Calculated properties

Crystal, Symmetry, Case, Functional, Result
K2Co(CO3)2·4H2O, P21/c, at 300 K, r2SCAN+U+rVV10, phonon thermal conductivity (κph) 1.3 W/m·K; lattice thermal conductivity κl in the absence of isotopic disorder 1.3 W/m·K; phonon thermal diffusivity 0.59 mm²/s; heat-capacity-weighted anharmonic phonon linewidth as a percentage of frequency 4.7
B2MgO7U, No. 57, temperature: 600 K, r2SCAN meta-GGA, phonon thermal conductivity (κph) 2.0 W/m·K; lattice thermal conductivity κl in the absence of isotopic disorder 2.0 W/m·K; lattice thermal conductivity including grain-boundary scattering (100 nm grains) 1.7 W/m·K; phonon thermal diffusivity 0.72 mm²/s; heat-capacity-weighted anharmonic phonon linewidth as a percentage of frequency 4.0